| formula | space group | functional | remark | highest Γ-point phonon frequency [cm⁻¹] |
|---|---|---|---|---|
| V<sub>5</sub>Mn<sub>6</sub>Si | Cmmm | PET-OMat-S (machine-learned potential) | without LO-TO splitting | 368 |
| Ag2Zn2TeO6 | C2/m | MACE-MPA-0 (machine-learned potential) | without LO-TO splitting | 621 |
| ScAuAg | P4/mmm | GGA-PBEsol | without LO-TO splitting | 233 |
| Hf<sub>2</sub>AgZn<sub>2</sub> | P4/mbm | PET-OMat-S (machine-learned potential) | without LO-TO splitting | 236 |
| ScPoBr | Pmmn | PET-MAD-S 1.6+D3(BJ) (machine-learned potential) | without LO-TO splitting | 255 |
| TeAsCl | P6<sub>3</sub>mc | PET-OMat-S+D3(BJ) (machine-learned potential) | without LO-TO splitting | 261 |
| ScRu<sub>2</sub>CoGa<sub>4</sub> | R-3m | PET-OMat-S (machine-learned potential) | without LO-TO splitting | 283 |
| Ta<sub>6</sub>Ni<sub>7</sub> | R-3m | MACE-MPA-0 (machine-learned potential) | without LO-TO splitting | 314 |
| Sc<sub>2</sub>CoAl<sub>4</sub>Ge<sub>2</sub> | I4/mmm | GGA-PBEsol | without LO-TO splitting | 398 |
| FePt<sub>8</sub> | I4/mmm | MEAM (force field) | without LO-TO splitting | 191 |
| Au<sub>6</sub>AgSn<sub>8</sub> | R-3 | PET-OMat-S (machine-learned potential) | without LO-TO splitting | 142 |
| MnCu<sub>2</sub>Zn<sub>6</sub> | C2/m | r²SCAN | not the ground state; without LO-TO splitting | 227 |
| CsPbCl2Br | P4/mbm | GGA-PBEsol | without LO-TO splitting | 236 |
| VCr3 | Cmcm | PET-OMat-S (machine-learned potential) | without LO-TO splitting | 338 |
| HfPdAgIn | F-43m | PET-OMAD-S (machine-learned potential) | without LO-TO splitting | 148 |
| Mn<sub>2</sub>Fe<sub>5</sub>Co | R3m | r²SCAN | without LO-TO splitting | 299 |
| BaMg2Ga6 | Immm | GGA-PBEsol | without LO-TO splitting | 308 |
| La<sub>2</sub>Sc<sub>2</sub>Ge<sub>2</sub>N | I4/mmm | PET-OMat-S (machine-learned potential) | without LO-TO splitting | 436 |
| PtNi<sub>2</sub>Ga | I-4m2 | PET-OMat-S (machine-learned potential) | without LO-TO splitting | 238 |
| MgCdZn<sub>2</sub>Se<sub>4</sub> | Cm | PET-OMat-S (machine-learned potential) | without LO-TO splitting | 279 |
| Nb<sub>2</sub>CoNi<sub>3</sub> | P6<sub>3</sub>/mmc | r²SCAN | doubtful; without LO-TO splitting | 369 |
| NaAlPo<sub>2</sub> | I4/mcm | GGA-PBEsol | without LO-TO splitting | 298 |
| WIr<sub>2</sub>Al<sub>8</sub> | Immm | GGA-PBEsol | without LO-TO splitting | 391 |
| Ag<sub>2</sub>Cu<sub>3</sub>Al<sub>8</sub> | Cmmm | GGA-PBEsol | without LO-TO splitting | 331 |